First-principles data

Calculations on Sn on As's site in zinc-blende GaAs [F-43m] (charge -1) with r²SCAN (remark: such values missed their lab check; one k-point can split like atoms by about 0.3 eV) yield an initial-state EB(defective) − EB(pristine) for As 3d, averaged over 3 atoms 4.0 Å from the defect center of -0.27 eV and an initial-state EB(defective) − EB(pristine) for As 3d, averaged over 9 atoms 4.1 Å from the defect center of -0.27 eV. Calculations on interstitial H in CuAu-I ordered GaInAs2 [P-4m2, no. 115] (In and Ga in alternate (001) planes (the real alloy is mostly random), charge +1) with r²SCAN (remark: such values missed their lab check; one k-point can split like atoms by about 0.3 eV) yield a defect-induced change in the 3d binding energy of one arsenic atom 1.5 Å from the center of the defect (initial-state model, relative to the perfect crystal) of 0.66 eV, an initial-state EB(defective) − EB(pristine) for As 3d, averaged over 2 atoms 3.2 Å from the defect center of 0.38 eV, a defect-induced change in the 3d binding energy of one arsenic atom 3.5 Å from the center of the defect (initial-state model, relative to the perfect crystal) of 0.34 eV, an initial-state EB(defective) − EB(pristine) for As 3d, averaged over 2 atoms 4.1 Å from the defect center of 0.23 eV and an initial-state EB(defective) − EB(pristine) for As 3d, averaged over 2 atoms 4.3 Å from the defect center of 0.24 eV. With r²SCAN, we obtain for a vacancy of Al next to a vacancy of As in zinc-blende AlAs [F-43m] (charge -2) (remark: such values missed their lab check) an initial-state EB(defective) − EB(pristine) for As 3d, averaged over 3 atoms 2.9 Å from the defect center of -1.44 eV and an initial-state EB(defective) − EB(pristine) for As 3d, averaged over 6 atoms 4.1 Å from the defect center of -0.43 eV.